Simulation summary

According to DFT-PBEsol, the band of the rock of CH3 bonded to C (the higher in wavenumber of 2 such; 3 modes per cell) at the reacting site after the step O-H* + Hf(MeCp)2Me(OMe) → O-Hf(MeCp)2(OMe)* + CH4 on hydroxylated α-Al2O3(0001), with 15.3 bridging OH per nm² (1.4 nm² cell) (remark: not checked against measurements; the product may have lower forms) has an IR intensity per cell with the field normal to the surface of 18 km/mol.
According to PBE0-D3(BJ)//ωB97X-D3(BJ), the gas-phase dissociation SiMe(OEt) → SiMe + OEt (remark: not checked against measurements; a structure keeps a stray imaginary mode) has a bond dissociation energy D_0 of 4.45 eV.
According to ωB97M-V//r2SCAN+rVV10, the etch reaction HfF4(s) + pyridine(g) → HfF4(py)(g) (py = pyridine) of HfF$_{4}$(s) in C2/c (remark: only r2SCAN+rVV10 has a lab check's verdict) has an overall reaction energy per atom removed of 1.58 eV.
At the DFT (LDA) level, P42/nmc-phase Hf$_{0.5}$Zr$_{0.5}$O$_{2}$ with 4.69% O-site vacancies left uncompensated (σ = 0, single SQS configuration, Hf$_{16}$Zr$_{16}$O$_{61}$) (remark: the same calculation in r2SCAN+rVV10 missed its lab check) shows an orientationally averaged static dielectric constant, clamped cell of 46.8, a minimum principal value of the static relative permittivity tensor at fixed strain of 19.9, an intermediate principal value of the clamped static dielectric tensor of 58.4 and a highest principal component of the static clamped-strain permittivity of 62.2.
According to LAK on r2SCAN geometries, an O atom (bonded to 3 In and 1 Zn; 3.66 Å from the defect) at interstitial H (charge -1; as a hydroxyl; nearest metals In at 2.3 Å, In at 2.7 Å, Zn at 2.8 Å, In at 2.8 Å and Zn at 3.0 Å) in amorphous ternary oxide containing indium and zinc in a mole ratio of 1 to 1 (remark: such values missed their lab check; a learned potential made the glass; it may ionize in a larger cell; metals trap two of the electrons, and in HSE06 such forms are almost never as stable as charge +1; includes a lasting rearrangement of the glass) has a nuclear quadrupole coupling constant C_Q of ¹⁷O of 2.19 MHz.
According to optB88-vdW//rev-vdW-DF2, the reaction Co(tmeda)Cl2(g) + 2 SiH3CH3(g) → CoSi2(s) + tmeda(g) + C2H4(g) + 3 H2(g) + 2 HCl(g) (tmeda: tetramethylethylenediamine) (remark: this method missed its lab check, putting depositions too far uphill) has an electronic energy of reaction of 1.25 eV, a reaction free energy at 200 °C with each gas at 1 bar of -1.29 eV, a reaction free energy at 300 °C with each gas at 1 bar of -1.74 eV and a reaction free energy at 400 °C with each gas at 1 bar of -2.19 eV.
At the HISS level, a C dangling bond (backed by three C) near the interface of SiO2 on diamond(111) (0.8 Å into the diamond from interface 2, total charge 0, reaction: C• + H2 → C-H + H) (remark: one path at one site in one model; not checked against measurements) shows an IS energy referenced to the separated reactants, neutral dangling bond and gas-phase H$_{2}$ of 0.66 eV, an apparent reaction barrier measured from the isolated neutral dangling bond and gaseous H$_{2}$ of 0.84 eV, a formation energy of the final state from the neutral dangling bond and gas-phase H$_{2}$ of 0.43 eV and a ΔE$_{rxn}$ (separated reactants → separated products) of -0.01 eV.
At the DFT-HSE06 level, N on C's site next to interstitial H in C in Fd-3m (charge +1, spin 1/2, about C3v symmetry, nucleus: C with 4 C at 1.53 to 1.56 Å, 2.53 Å from the atom with the most spin, mean of 6 alike) shows a ¹³C hyperfine A-tensor eigenvalue closest to zero of 5.36 MHz, an A(¹³C) principal value (second largest in magnitude) of 5.61 MHz, a largest-magnitude principal value of the ¹³C hyperfine tensor of 8.57 MHz and a core-polarization correction to the ¹³C Fermi-contact hyperfine coupling of -0.54 MHz.
According to LDA on r2SCAN+rVV10 geometries, an interstitial O at the 180° domain wall on (010) in polar orthorhombic (Pca21) HfO2 (Pbca-like wall, tetragonal mode reversed, polar layers in registry, charge state -2, defect at (0, 0, 0.5) in the nonpolar parent cell, one defect per 53 Å² of wall) (remark: not checked against measurements; the defect partly reverses its neighbours; the defect changes its form as the wall passes; a layer can be half reversed, so the wall's places are only nominal; the extra O can hold its layer partly reversed; uncorrected for its images' field, which can attract the wall) has a binding energy between defect and domain wall, E$_{b}$ > 0 for attraction of 0.017 eV.
According to DD-PBE0, interstitial O in amorphous Ga-Zn oxide (Ga:Zn = 1:5) (at a site where it rests at charge 0 as a peroxide ion, with O bonded to Ga at 1.94 Å, Zn at 2.05 Å, Zn at 2.23 Å, and O bonded to Zn at 1.97 Å, Zn at 2.14 Å, Fermi level at the conduction band minimum, against ½O2) (remark: a learned potential made the glass; not checked against measurements, and a related check on crystals missed; a single hole may be bound too weakly; one site in one model; a lower form of another sort isn't counted) has an E$_{form}$, charge state -1 of -0.35 eV.
At the rev-vdW-DF2 level, the (100) surface of CoSi in P213 (outer planes as cut: Co/Si/CoSi/Co at depths of 0.0/0.1/0.9/2.2 Å) (remark: not checked against measurements) shows a surface formation energy of 2.16 J m⁻².
At the LDA on r2SCAN+rVV10 geometries level, B_Al–O_N pair at the 180° (10-10) domain wall in wurtzite AlN (inversion domain boundary of zigzag IDB* type, charge state +1, defect occupying (0.333, 0.667, 0) and (-0.333, 0.333, 0) in paraelectric-cell coordinates, wall area per defect 93 Å², wall advancing as a flat plane) (remark: not checked against measurements; uncorrected for its images' field, which can attract the wall) shows an E$_{a}$ for domain-wall motion past the defect (overall, easy direction) of 3.515 eV and an overall activation energy for the domain wall to cross the defect, harder direction of 3.634 eV.